We ran rev-vdW-DF2//r²SCAN+rVV10 on SiH2I2 on the bare p(2×2)-reconstructed Si(100) surface with buckled dimers (coverage 0.85 per nm², reacted: split into SiH2I (on Si) and I (on Si), 1 I-Si bond opened) (remark: the same calculation in r2SCAN+rVV10 missed its lab check; other products may be lower) and found that its reactive adsorption energy from the gas (negative if exothermic) is -2.83 eV.
We ran RPBE-D3//r²SCAN+rVV10 on BCl3 adsorbed on α-cristobalite SiO2(101) with 2.4 OSiMe3 and 2.4 OH per nm² (coverage 0.61 per nm², reacted: split into BCH3Cl2 (with CH3 from the surface, unbound) and Cl (on Si), 1 B-Cl bond opened) (remark: not checked against measurements; one of several forms of this termination; other products may be lower) and found that its reactive adsorption energy from the gas (negative if exothermic) is -0.97 eV.
When F2 precursor or reactant on an unpassivated monoclinic HfO2(-111) surface (coverage 0.76 per nm², reacted: split into 2 × F (on Hf), 1 F-F bond opened) is calculated with ωB97M-V//r²SCAN+rVV10 (remark: not checked against measurements), the reactive adsorption energy from the gas (negative if exothermic) is -3.87 eV.